Calculated properties

* langasite-type TaGa3Ba3Si2O14: r²SCAN bulk modulus K 101 GPa
* Sr2AsCl (R-3m), (0001) surface: r2SCAN+rVV10 surface energy γ 0.44 J/m²
* ZnTa2O6 (P42/mnm), (110) surface: r2SCAN+rVV10 surface energy γ 1.17 J/m²
* KPb (I41/acd): r²SCAN r2SCAN-BTE phonon thermal conductivity at 300 K, maximised over all directions 0.34 W/m-K
* trigonal ordered Ge0.125Si0.875O2 (P3_121, No. 152): r2SCAN, static, by perturbation theory largest static nonlinear optical coefficient d for parallel polarisations 0.48 pm/V, powder-averaged static SHG coefficient 0.328 pm/V
* triclinic ScGe3Te6 (11-1) (P-1, No. 2): r2SCAN+rVV10 surface energy γ 0.29 J/m²
* trigonal Na6OTe2 (P-3m1, No. 164), temperature: 300, grain: 20: GGA-PBEsol lattice thermal conductivity along the most conductive direction at 300 K from the Boltzmann transport equation with PBEsol 1.11 W/m-K, average lattice thermal conductivity of the isotopically pure crystal at 300 K (BTE, PBEsol) 0.98 W/m-K, four-phonon scattering fraction for heat-carrying phonons at 300 K (BTE, PBEsol) 18.7 %, PBEsol BTE phonon MFP at 50% thermal conductivity accumulation at 300 K 6.8 nm, κ_lat (a axis, 300 K, PBEsol BTE) 0.91 W/m-K, PBEsol phonon thermal conductivity in the b direction at 300 K from Boltzmann transport theory 0.91 W/m-K
* Ca6Mg2O (Fm-3m): r²SCAN shear modulus G 14 GPa, elastic modulus (E) 37 GPa
* orthorhombic V5B6 (Cmmm, No. 65): r²SCAN bulk modulus K 291 GPa
* Ga2La4O9 cuspidine: r²SCAN formation energy -3.22 eV atom⁻¹
* tetragonal In4Co2Mn (P4/mmm, No. 123): r²SCAN volume per atom 18.2 Å³ per atom
* trigonal InZnON (P3m1, No. 156): r²SCAN volume per atom 13.9 Å³ per atom
* orthorhombic ordered Mg0.4Cd0.2Zn0.4Se (Imm2, No. 44), temperature: 300, grain: 20, mass of: Mg, mass: 112.4: Boltzmann equation in r2SCAN, with Mg's mass set to 112.4 average lattice thermal conductivity at 300 K (BTE, r2SCAN) with the atomic mass of one element changed 7.18 W/m-K, phonon thermal conductivity κph in the highest-κ direction at 300 K, from the Boltzmann equation with r2SCAN and a modified mass for one element 8.09 W/m-K, lowest directional κL at 300 K (r2SCAN, phonon BTE, mass of one element altered) 5.88 W/m-K, lattice thermal conductivity anisotropy κ_max/κ_min at 300 K with one element's mass changed (BTE, r2SCAN) 1.38, mean phonon thermal conductivity of the isotopically pure crystal at 300 K from the Boltzmann transport equation in r2SCAN, with the mass of one element altered 7.38 W/m-K, mean relative phonon linewidth at 300 K (BTE, r2SCAN, one element's mass changed) 1.38 %
* cubic ordered AlSb0.25As0.75 (P-43m, No. 215): HSEsol static dielectric constant κ 10.6
* alpha-Nb2C (Pnma, No. 62): r2SCAN, from the Fermi surface average Drude plasma frequency 2.26 eV
* CaCd2Sb2 (P-3m1): HSE06 calculated bandgap energy 0.77 eV